Crystal & Case & Method & Remark & Result \\
\hline
chlorine interstitial in the subsurface region of PtSi(011) (Si-terminated) & cell axes with b < a < c, 1.3 Cl/nm², most stable site 2.37–4.73 Å below the surface & BEEF-vdW on rescaled rev-vdW-DF2 geometries & the same calculation in rev-vdW-DF2 missed its lab check on pure metals; metastable, as a structure with a displaced host atom lies lower & absorption energy (Cl taken from gaseous HCl minus ½ H2, negative if exothermic) 5.11 eV; energy relative to Cl on the surface 6.62 eV \\
amorphous oxide with a metal composition of In:Ga:Zn = 2:1:3 & O atom (neighbours Zn at 1.91 Å (which has 4 O), Ga at 1.91 Å (4 O), Zn at 1.96 Å (4 O), In at 2.26 Å (6 O); 2.78 Å from the defect) at an O vacancy (charge 0; the missing O was bonded to 2 In and 1 Zn; nearest metals In at 2.0 Å, Zn at 2.3 Å, In at 2.6 Å, Zn at 2.6 Å and In at 3.0 Å), 1 eV smearing, energy calibration from the experimental ZnO peak position & r²SCAN with a full core hole & such values missed their lab check; a learned potential made the glass; it may ionize in a larger cell & onset of the O K-edge absorption (where the cross-section reaches 0.25 Mb) 532.30 eV; centroid of the O K-edge absorption (over 528 to 548 eV) 538.84 eV; peak energy of the O K-edge absorption (1st of 3 peaks) 534.6 eV; peak energy of the O K-edge absorption (2nd of 3 peaks) 537.4 eV; peak energy of the O K-edge absorption (3rd of 3 peaks) 545.4 eV \\
tetragonal HfO$_2$:Ba,Ta (P42/nmc, 3.12% Ba and 6.25% Ta relative to all cations) & cell and ions relaxed to zero stress, single Hf$_{29}$Ta$_2$BaO$_{64}$ SQS cell & r2SCAN meta-GGA & not checked against measurements; the tetragonal cell is distorted, and is tetragonal only on average & shortest edge of the pseudocubic cell 5.103 Å; middle edge of the pseudocubic cell 5.106 Å; longest edge of the pseudocubic cell 5.182 Å \\
hydroxylated monoclinic HfO2(-111), with 2.3 terminal OH and 2.3 bridging OH per nm² & reaction O-GaEt2* + H2O → O-GaEt(OH)* + C2H6 (co-reactant's ligand exchange; following O-H* + GaEt3 → O-GaEt2* + C2H6; the grafted Ga is bonded to one O and one OH of the surface), 1.31 nm² cell & r²SCAN+rVV10 & the saddle covers only a later part of the step & lower bound on the transition state's imaginary frequency 992 cm-1 \\